{"compound": "Pb₂SrO₂BrCl", "space_group": "P-1, No. 2", "method": "HSE", "remark": "doubtful: it includes the strain energy of another functional's geometry", "ΔE_mix vs. C2/m SrPb₂O₂Cl₂ and C2/m SrPb₂O₂Br₂ [meV/atom]": 1.169}